Computed values

Compound, Space group, System, Theory, Remark, Result
glassy Ga2O3, -, "Ga atom (bonded to 5 O; 2.51 Å from the defect) at interstitial H (charge +1; as a hydroxyl; nearest metals Ga at 2.3 Å, Ga at 2.4 Å, Ga at 2.4 Å, Ga at 2.5 Å and Ga at 2.9 Å)", HSE06 on r2SCAN geometries, such values missed their lab check; a learned potential made the glass, ⁷¹Ga C_Q -13.0 MHz
CH3CH2OH on the (0001) surface of ruthenium precovered with 2.9 CH2CHCH2 species per nm², -, surface cell area 1.02 nm², optB88-vdW//rev-vdW-DF2, the same calculation in rev-vdW-DF2 missed its lab check on clean surfaces; it binds differently on the clean surface, adsorption energy relative to that on the clean surface (positive = destabilized) 0.19 eV
silicon-doped wurtzite Zn0.67Mg0.33O (2.08% of the cation sites) with 2.08% compensating cation vacancies, -, "zero external stress, single Zn30Mg16SiO48 SQS cell, concerted ferroelectric switching via layered hexagonal geometry", r2SCAN+rVV10, -, average displacement of the anions with respect to the cations 1.193 Å; mean effective charge of an anion over its switching displacement -2.00 e
ScF3(100) (5-fold-coordinated site), -, "reaction Sc(tfac)2* + F* + Htfac(g) → Sc(tfac)3* + HF(g) (tfac = trifluoroacetylacetonate) at a top Sc atom (originally bonded to 5 F), 1.62 nm² surface cell", RPBE//r2SCAN+rVV10, not checked against measurements; a state may be metastable; crowded by its periodic images; includes a rearrangement of the surface, energy of reaction for ligand uptake 2.08 eV
excess helium atom in a-Ta4N5, -, "in one cell, at the highest saddle of the easiest endless path, with nearby atoms N 1.88, N 1.88, N 1.90, Ta 1.98, Ta 2.44, Ta 2.48 Å away, without zero-point energy", RPBE on rescaled r2SCAN geometries, not checked against measurements; for H in metallic glasses such barriers are mostly above the measured ones; a learned potential made the glass, "apparent activation energy of He permeation per atom, gas-phase reference 3.57 eV; activation energy of the diffusion coefficient 2.78 eV"
GaAl7N8, Cm, "cerium substituting for aluminum (Ce_Al), ordered alloy, 4-fold N-coordinated 4b site, mean host bond length 1.89 Å, pure-element chemical potentials", HSE06, a hybrid suits this metal reservoir poorly; not checked against measurements, formation energy with the Fermi level at midgap 2.15 eV; thermodynamically stable charge state at EF = E_VBM + Eg/2 0.00 e; formation energy in the +1 charge state with the Fermi level at the valence band maximum -0.41 eV; formation energy in the 0 charge state with the Fermi level at the valence band maximum 2.15 eV
"amorphous multicomponent oxide with In, Ga and Zn cations in a mole ratio of 5:1:6", -, "O atom (bonded to 2 In and 1 Ga at 1.82 to 2.16 Å), non-defective cell, melt-quench realization 7", r2SCAN, such values missed their lab check; a learned potential made the glass, electric quadrupole coupling constant C_Q of the O-17 nucleus 5.66 MHz; asymmetry ηQ of the quadrupole coupling tensor 0.43
reaction Pt(CH3)2(CO)2* → Pt(CH3)(CO)2* + CH3* on Si-terminated PtSi(011) (axes b < a < c) precovered with 2.5 H per nm², -, surface cell area 1.58 nm², harmonic transition-state theory on optB88-vdW//rev-vdW-DF2, "the same calculation in rev-vdW-DF2 missed its lab check on clean surfaces' barriers; may be too fast, as any rise to the separated fragments isn't counted", "log10(sr) at 300 °C, with sr the reactive sticking coefficient without blocking by the layer 0.0"
Al5Mo, R-3c, "interstitial oxygen paired with an aluminum monovacancy (O_i–V_Al), vacancy at the Al 18e Wyckoff position", RPBE, not checked against measurements, "formation energy relative to the most stable O site in the extreme Al-rich limit, where a native defect has zero formation energy 0.68 eV; formation energy relative to the most stable O site in the extreme Mo-rich limit, where a native defect has zero formation energy 0.18 eV; relative formation energy of O (most stable site = 0) at chemical potentials midway between the two limits 0.43 eV"
4H-SiC, P63mc, "Be on Si's site next to N on C's site, 4H polytype, charge 0, spin 1/2, on the hexagonal site of C and the hexagonal site of Si, about Cs symmetry, nucleus: Si with 4 C at 1.86 to 1.89 Å, 1.86 Å from the atom with the most spin", HSE06, the isotropic part lacks core polarization, eigenvalue of A(²⁹Si) closest to zero 23.5 MHz; ²⁹Si A-tensor principal component of second-largest magnitude 24.1 MHz; silicon-29 hyperfine interaction along the principal axis of strongest coupling 24.9 MHz
near-interface N vacancy in SiO2/GaN(1-100), -, "interface 1, 6.2 Å into GaN, 4×Ga coordination", HSE06, one site in one model, "net spin magnetic moment in charge state 0 1 Bohr magnetons; minimum Ga–Ga distance across the vacancy (q = 0) 2.94 Å; highest Hirshfeld atomic spin density, on Ga, q = 0 0.20 Bohr magnetons"
gaseous InHBr2, -, name: dibromohydridoindium, binary-encounter-Bethe (BEB) theory on G0W0 levels//ωB97X-D3(BJ), not checked against measurements, electron-impact total ionization cross section (TICS) at 12 eV 0.677 Å²; electron-impact total ionization cross section (TICS) at 15 eV 2.98 Å²; electron-impact total ionization cross section (TICS) at 20 eV 6.28 Å²; electron-impact total ionization cross section (TICS) at 30 eV 10.1 Å²; electron-impact total ionization cross section (TICS) at 50 eV 12.7 Å²; electron-impact total ionization cross section (TICS) at 70 eV 13.0 Å²
initially clean TiN(100) with 8.4 O atoms added per nm², -, "recoil ejection of Ti from the surface, 0 K, 0.71 nm² cell, one trajectory: Ti kicked outward along the normal with 19.31 eV, 1 Ti-N and 4 Ti-O bonds to the surface, 0.25 Å below the topmost atom", r2SCAN molecular dynamics, -, restoring force on Ti at 6.19 fs 4.58 eV/Å; restoring force on Ti at 12.76 fs 5.99 eV/Å; restoring force on Ti at 18.77 fs 8.16 eV/Å; restoring force on Ti at 27.25 fs 6.88 eV/Å; restoring force on Ti at 37.78 fs 3.59 eV/Å; restoring force on Ti at 48.25 fs 2.36 eV/Å
Cu, Fm-3m, "(100) cleavage with In replacing Cu atoms at the fracture plane, 3.92 In atoms/nm² (1 per 4 primitive surface cells), charge-neutral supercell, cleaved between atomic layers 1.79 Å apart, In on the relaxed cleavage surface", r2SCAN, -, electron work function (of the face with In) 4.4 eV
Pca2_1 ZrO2 (100) slab in vacuum (6 cation layers), -, "scandium substituted for zirconium in the second cation layer, 2 Sc and 1 oxygen vacancy per 51 Å² (1×2) cell, bare surfaces, polar axis along c", r2SCAN+rVV10, not checked against measurements; includes a move of the O vacancy to the surface, "E_sol, Sc from bixbyite Sc2O3, monoclinic ZrO2 given off 0.448 eV per Sc; vacuum-level offset of the doped film minus that of the undoped film (dopant-side face relative to the opposite face) 0.09 eV"
the second intermediate in the aqueous cleavage of the Si-Ge bond of SiH2(GeH3)-GeH3 (a cluster model of SiGe) by OH⁻, -, "2 further explicit waters, etchant at 1 mol/L, associative path; at this point: with the bond broken and a new group on the center", ωB97M-V/SMD//B3LYP-D4, -, central Si atomic charge (IAO) 0.88 e; IAO partial charge of the leaving germanium atom -0.37 e; Wiberg bond index of the newly formed Si–O bond 0.74
"hydroxylated hexagonal La2O3(0001), with 10.0 OH per nm²", -, "reaction O-H* + Zr(NMe2)4 → O-Zr(NMe2)3* + HNMe2 (first ligand exchange), 1.20 nm² cell", r2SCAN+rVV10, not checked against measurements; includes a rearrangement after desorption, ΔE_des of the gaseous product -0.13 eV
gaseous SiH2Ph, -, name: dihydrido(phenyl)silicon, G0W0@ωB97X-D3(BJ)//ωB97X-D3(BJ), not checked against measurements, "negative of the energy of occupied level 13 relative to vacuum, counted from the highest, degenerate levels grouped 16.5 eV; negative of the energy of occupied level 14 relative to vacuum, counted from the highest, degenerate levels grouped 16.7 eV; negative of the energy of occupied level 15 relative to vacuum, counted from the highest, degenerate levels grouped 17.8 eV; negative of the energy of occupied level 16 relative to vacuum, counted from the highest, degenerate levels grouped 19.7 eV; negative of the energy of occupied level 17 relative to vacuum, counted from the highest, degenerate levels grouped 23.6 eV; negative of the energy of occupied level 18 relative to vacuum, counted from the highest, degenerate levels grouped 26.4 eV"
the aqueous cleavage of the Si-O bond of SiF3-OSiH3 (a cluster model of SiO2) by HF, -, "1 further explicit water, etchant at 1 mol/L, associative path", ωB97M-V/C-PCM//B3LYP-D4, this method missed its lab check, Gibbs free energy of activation ΔG‡ at 25 °C for the greatest climb from the reactants or any previously reached minimum 82.8 kJ/mol; log10(k_Eyring/s⁻¹) per bond at 25 °C with 1 mol/L etchant -1.7
"hydroxylated α-Al2O3(0001), with 15.3 bridging OH per nm²", -, "band of the bend of OH bonded to two Al (the higher in wavenumber of 2 such; one mode per cell) at the reacting site after the step O-H* + RuCp2 → O-Ru(C5H5)* + CpH, 1.4 nm² cell", PBEsol, "not checked against measurements; the product may have lower forms; less sure, as it couples to atoms that were held; rough, from few k-points", per-cell infrared absorption intensity summed over x and y in the surface plane 240 km/mol
interstitial F atom in the subsurface layers of the Al/Co-terminated CoAl(110) slab, -, "least strongly bound atom of the F adlayer (4.4 nm⁻², 3 per cell), lowest-energy site at a depth of up to 2.15 Å, other adatoms remaining on the surface", rev-vdW-DF2, -, h_F above the clean-surface top atomic plane -1.39 Å; nearest F–Al separation 1.86 Å; nearest F–Co separation 1.93 Å; r(F···F) to the closest other F in the layer 4.83 Å; q_Bader(F) -0.95 e
amorphous indium zinc oxide with an atomic In:Zn ratio of 5:1, -, "O atom (bonded to 4 In at 2.09 to 2.49 Å) (the higher in coupling of 2 such), non-defective cell, melt-quench realization 3", HSE06 on r2SCAN geometries, such values missed their lab check; a learned potential made the glass, electric quadrupole coupling constant C_Q of the O-17 nucleus 1.71 MHz
GaAl3P4, P-43m, "interstitial tantalum (Ta_i), alloy with an ordered atomic arrangement", HSE06, a lower state may be missing; this method missed its lab check on levels, FWHM at 300 K of the luminescence from electron capture by a centre of charge +2 0.25 eV
amorphous gallium zinc oxide with an atomic Ga:Zn ratio of 1:1, -, "Zn atom (bonded to 4 O; 2.45 Å from the defect) at interstitial H (charge -1; as a hydroxyl; nearest metals Zn at 2.4 Å, Ga at 2.4 Å, Zn at 2.4 Å, Zn at 2.6 Å and Ga at 3.2 Å)", r2SCAN, "not checked against measurements; a learned potential made the glass; metals trap two of the electrons; includes a lasting rearrangement of the glass; without the cell's charged background, about 0.2 eV higher per unit of positive charge; with the core hole its sign may differ", initial-state Zn 1s core-level binding energy shift relative to the Zn average in the defect-free film 0.28 eV; initial-state Zn 1s core-level binding energy shift relative to the same atom in the defect-free structure 0.26 eV